amorphous InGaZnO4 (cooled at 270 K/ps), O atom (bonded to 1 In, 1 Ga and 1 Zn; 3.55 Å from the defect) at an O vacancy (charge 0; the missing O was bonded to 1 In, 2 Ga and 1 Zn; nearest metals In at 1.2 Å, Ga at 1.7 Å, Ga at 2.3 Å, Zn at 2.6 Å and In at 3.6 Å); r2SCAN (remark: not checked against measurements; a learned potential made the glass; with the core hole its sign may differ); initial-state O 1s core-level binding energy shift relative to the O average in the defect-free film: 0.14 eV; initial-state contribution to the O 1s binding energy shift, referenced to the same atom with no defect present: 0.34 eV
CaHgSn [P6₃mc], r2SCAN structure; r2SCAN + Boltzmann transport with a constant relaxation time (remark: this method missed its lab check on Hall coefficients for a constant mean free path; a component's sign depends on the scattering that is assumed; so anisotropic that a polycrystal's value can lie far from the mean); initial slope dρ_H/dB of the ordinary Hall resistivity for B ∥ a at 295 K (negative if electron-like): 17.2 ×10⁻¹⁰ m³/C; initial slope dρ_H/dB of the ordinary Hall resistivity at 295 K for B ∥ c (negative if electron-like): -36.9 ×10⁻¹⁰ m³/C; direction-averaged initial slope dρ_H/dB of the ordinary Hall resistivity at 295 K (negative if electron-like): -0.793 ×10⁻¹⁰ m³/C
dissociative ionization of gaseous Si(SiH₃)F₃ into Si(SiH₃)F₂ + F⁺ + 2 e⁻ by electron impact; B2GP-PLYP-D3(BJ)//ωB97X-D3(BJ) (remark: not checked against measurements); thermochemical threshold at 0 K: 24.15 eV
reaction Mo((CH3)3CNH)N* + H* → MoN* + (CH3)3CNH2* on Mo/N-terminated β-Mo2N(001); RPBE//rev-vdW-DF2 (remark: this method puts whole depositions too far uphill); ΔE_rxn (species adsorbed separately): 0.78 eV
Al in place of one Si atom 5.3 Å below the Si-terminated ZrSi2(021) surface, axes c < a < b; rev-vdW-DF2; vertical offset of Al above the highest atoms of the clean substrate: -5.29 Å; off-center displacement of Al: 0.02 Å; closest aluminum–silicon contact distance: 2.62 Å; closest aluminum–zirconium contact distance: 2.86 Å; Al Bader charge: 0.80 e; maximum host-atom displacement: 0.08 Å
otherwise clean (112̄0)-oriented GaN surface, reaction NH3(g) + CH3* → NH2* + CH4(g) (exchange with a surface group; the molecule's H atom bonds to the surface group's C atom, and the rest of the molecule stays on the surface) at a surface Ga atom, a neighbouring N bears H, 1.14 nm² cell; rev-vdW-DF2//r2SCAN+rVV10 (remark: not checked against measurements); E_ads before reaction (negative = bound): -1.62 eV; energy of the separated products relative to the separated reactants: 0.18 eV
amorphous SiO₂ with 4.1×10¹⁴ OH/cm², reaction [C4H11O2Si]* + Mo(CO)6 → [C4H11O2Si]Mo(CO)5* + CO at a full inhibitor layer of butyltrihydroxysilane (bound by Si(nBu)(OH)3 + H* → SiC4H11O2* + H2O; 2.8 per nm²), 1.45 nm² cell, gas at 10 Pa; transition-state theory on rev-vdW-DF2//r2SCAN+rVV10 (remark: not checked against measurements; an unconfirmed saddle; one patch of a glass that a learned potential made; the separated products may be too high; the slab has a lower form; with estimated vibrations); log10 of the net rate per site in s⁻¹ at 150 °C, ignoring competing reactions: -10.8; log10 of the net rate per site in s⁻¹ at 250 °C, ignoring competing reactions: -8.8; log10 of the net rate per site in s⁻¹ at 350 °C, ignoring competing reactions: -7.4
Se-substitutional O in freestanding ML 2H-WSe₂; rev-vdW-DF2 (remark: a lower bound, as the guest's own compounds aren't counted; not checked against measurements); ΔEf, neutral charge state, W-rich, O supplied by O₂ gas: -2.58 eV; ΔEf, neutral charge state, Se-rich, O supplied by O₂ gas: -1.84 eV
Nb(110) with 3.3 Cl per nm² on its terrace, etch step *NbOCl + *Cl → NbOCl2(g) (the Nb is an adatom, and takes Cl from the terrace), 1.23 nm² cell; r2SCAN+rVV10 (remark: not checked against measurements); energy barrier: 0.57 eV; activation energy of the reverse reaction, measured from an intermediate: 0.22 eV
CH₃C(C)C(C)CH₃ adsorbate on Ru/Si-terminated RuSi(110) in the CsCl structure; RPBE//rev-vdW-DF2 (remark: the same calculation in rev-vdW-DF2 missed its lab check); reaction energy of formation from gaseous CH₄ and gaseous H₂: 8.30 eV
rutile TiO₂ [P4₂/mnm], Ag-on-Ti substitution (Ag_Ti), net spin 0 μB at charge +1 and 1 μB at charge 0; HSE06 + one-dimensional multiphonon theory (remark: the same atoms are lower as another defect; depends on the cell's size; from an extrapolated curve; other routes probably dominate; such values missed their lab check badly, and real capture can be far faster); direct multiphonon-emission cross section for conduction-band electron capture at room temperature, q = +1: 1.1e-23 cm²; direct multiphonon-emission cross section for conduction-band electron capture at 150 K, q = +1: 1.3e-24 cm²; direct multiphonon-emission cross section for conduction-band electron capture at 450 K, q = +1: 1.1e-22 cm²; Cn (300 K, direct multiphonon capture, defect charge q = +1 before capture): 1.4e-16 cm³/s; activation energy of the electron capture cross-section near 300 K, charge state +1: 0.13 eV
a-Si₃N₄ surface model with 4.3 NH₂ sites and 4.3 NH sites per nm², etch step (*N)2Si(OH)2 + H2O(g) → (*N)Si(OH)3 + *NH (H2O breaking the Si-N back bond; once the site has reacted with 1 H2O), at the Si that starts bonded to O at 1.63, O at 1.66, N at 1.75 and N at 1.79 Å, whose 1.75 Å bond breaks, 1.16 nm² cell; rev-vdW-DF2//r2SCAN+rVV10 (remark: not checked against measurements; its edge-sharing tetrahedra may be unusually reactive; one patch of a glass that a learned potential made; one site of one small amorphous model; the surface is metastable, as it has a lower form); E(product) − E(separated reactants): 0.24 eV
non-crystalline In–Ga–Zn oxide with [In]:[Ga]:[Zn] = 3:1:2, O atom (bonded to 3 In and 1 Zn at 2.04 to 2.34 Å), defect-free, quenched sample 5; HSE06 on r2SCAN geometries (remark: such values missed their lab check; a learned potential made the glass); ¹⁷O NMR quadrupolar coupling parameter C_Q: -2.86 MHz
Sr-doped m-Hf₀.₂₅Zr₀.₇₅O₂ (P21/c), 3.12 cat% Sr, with 1.56% compensating O vacancies, stress-free, one quasi-random Zr24Hf7SrO63 cell; LDA (remark: not checked against measurements); smallest of the three pseudocubic lattice parameters: 5.087 Å; intermediate pseudocubic lattice constant: 5.185 Å; max(apc, bpc, cpc): 5.246 Å
free-standing (100) slab of antipolar orthorhombic (Pbca) HfO₂ with 6 cation layers, indexed on a 10.0 × 5.2 × 5.0 Å cell, at +3% biaxial strain, bare; one-shot HSE06 on r2SCAN+rVV10 orbitals and geometries (remark: not checked against measurements; it may have no barrier to the lower form; only metastable); surface energy γ (mean of both faces, relative to the equally strained crystal): 1.75 J/m2; energy above the unstrained bulk P21/c phase: 646.5 meV per cation
amorphous In-Zn-O with In:Zn = 1:2, In atom (neighbours O at 2.08, 2.09, 2.22 and 2.27 Å; nearest metal Zn at 2.97 Å; 1.92 Å from the defect) with the most spin in its sphere at an O vacancy holding one H (charge 0; as H on metal; the missing O was bonded to 1 In and 3 Zn; nearest metals In at 1.9 Å, Zn at 1.9 Å, In at 2.4 Å, In at 2.6 Å and Zn at 3.2 Å); r2SCAN (remark: not checked against measurements; a learned potential made the glass; it may ionize in a larger cell; this method's Ga and In couplings were 30 to 70% too small in two measured radicals; the isotropic part lacks core polarization; this form is never the stable one in HSE06); isotropic ¹¹⁵In HFCC: 1791 MHz; principal value of A(¹¹⁵In) with the smallest magnitude: 1741 MHz; principal value of A(¹¹⁵In) with the second-largest magnitude: 1747 MHz; principal hyperfine parameter Aii of ¹¹⁵In (largest in magnitude): 1884 MHz
the aqueous cleavage of the Hf-O bond of Hf(OH)3-OTi(OH)3 (a cluster model of doped or mixed HfO2) by HF, 3 further explicit waters, etchant at 1 mol/L, a path on which the metal first binds the new group; ωB97M-V/C-PCM//B3LYP-D4 (remark: this method missed its lab check; the change with temperature is unreliable; the metal has fewer neighbors than in many solids, so may react far more easily than its film; the metal may hold too few waters; ωB97M-V's barriers on metals are below measured ones; forms with a further bridge, which can be much lower, were left out); log10 of the per-bond transition state theory rate in s⁻¹ at 80 °C in 1 M etchant: 0.0
Y–Y pair (neutral atoms, isolated), lowest electronic state found, spin-unrestricted; scalar-relativistic r2SCAN; number of excess majority-spin electrons at a distance of 0.3 Å: 0.00; number of excess majority-spin electrons at a distance of 0.35 Å: 0.00; number of excess majority-spin electrons at a distance of 0.4 Å: 0.00; number of excess majority-spin electrons at a distance of 0.45 Å: 0.00; number of excess majority-spin electrons at a distance of 0.5 Å: 2; number of excess majority-spin electrons at a distance of 0.6 Å: 2
amorphous phase of Si₄O₅N₂, reaction Si-N + HF → Si-F + H-N of one molecule with one Si-N bond, at one 1.84 Å bond picked for a low product, with the attacked Si bonded to 3 O and 1 N, and the leaving N to 3 Si at angles of 110° and 142° to the bond; transition-state theory on r2SCAN+rVV10 (remark: not checked against measurements; a learned potential made the glass; may be several orders of magnitude too high; rough, as the saddle's unstable mode wasn't resolved; no tunnelling or back reaction); log10(k/s⁻¹) at 25 °C, with the molecule already next to the bond: 7.8; base-10 logarithm of the per-bond reaction rate in s⁻¹ under equilibrium with the gas phase (p = 1 bar, T = 25 °C): 2.3
aqueous [Ag(C2H2N3)(H2O)], linear, singlet, ligand bound by 1 ring N; ligand, in any protonation state: 1,2,4-triazole; ωB97M-V/SMD//B3LYP-D4 with no outer waters; HOMO level: -9.254 eV; LUMO eigenvalue (state may have diffuse character): 0.551 eV; gas-to-solution transfer energy (continuum solvent model): -120.6 kJ mol⁻¹; total dipole μ_tot: 14.18 D
bare TiN(100) surface, N atom (bonded to 2 C and Si, and to Ti of the surface) of intact adsorbed SiMe3(NMe2), coverage 0.86 per nm²; r2SCAN ΔSCF on r2SCAN+rVV10 geometries (remark: its lab check passed, but had no case like this; the hole is probably overscreened in this small cell); binding energy Eb of the nitrogen 1s level with respect to the Fermi energy after calibration to one experimental line: 400.62 eV; nitrogen 1s core-electron binding energy shift (ΔCEBE) from the same level in the substrate: 3.40 eV; ΔBE_final(N 1s) vs. substrate peak: 1.74 eV
N + V system (two neutral atoms in free space), lowest electronic state found, relative to the separate atoms; scalar-relativistic MP2 (remark: not checked against measurements); pair interaction energy at an interatomic distance of 0.1 Å: 11618.8 eV; pair interaction energy at an interatomic distance of 0.125 Å: 8128.1 eV; pair interaction energy at an interatomic distance of 0.15 Å: 5957.1 eV; pair interaction energy at an interatomic distance of 0.2 Å: 3453.4 eV; pair interaction energy at an interatomic distance of 0.25 Å: 2143.9 eV; pair interaction energy at an interatomic distance of 0.3 Å: 1412.0 eV
Si(100)(2×1) with 0.5 ML NH₂ and 0.5 ML H paired on each dimer, with NH₂ confined to one side of the row, surface N atom (bonded to 3 H and Si; donating an H bond to Cl, donating an H bond to N; 0.1 Å below the adsorbate-free surface's top heavy atom) beside reacted Cl2 (split into Cl (on Si) and Cl (with no bond to the surface)), coverage 0.85 per nm²; r2SCAN+rVV10 (remark: other products may be lower); shortest N-H bond distance: 1.02 Å; distance from N to its farthest bonded H neighbor: 1.07 Å; d_N-Si: 1.87 Å; H···Cl distance as donor D in D–H···Cl: 1.95 Å; H···N distance as donor D in D–H···N: 2.20 Å
polar orthorhombic HfO₂ (space group Pca2_1) with 6.25% of the cations replaced by Al and 6.25% by V, stress-free, one quasi-random Hf28Al2V2O64 cell, single domain, axis 1 the long one and 3 along the polarization as counted from fluorite; PBEsol (remark: not checked against measurements); piezoelectric stress coefficient e33: -1.68 C m⁻²; piezoelectric stress coefficient e31: -2.47 C m⁻²; piezoelectric stress coefficient e32: -1.48 C m⁻²; piezoelectric stress coefficient e15: -0.53 C m⁻²; piezoelectric stress coefficient e24: 0.82 C m⁻²